{"formula": "Mg3ZnS2O2", "sg": "Cmmm, orthorhombic", "xc": "PBEsol", "remark": "doubtful: the cell and its end members may not have kept one structure", "enthalpy of mixing ΔH_mix from the Cmmm end members Mg3ZnO4 and Mg3ZnS4 [meV/atom]": 320.7}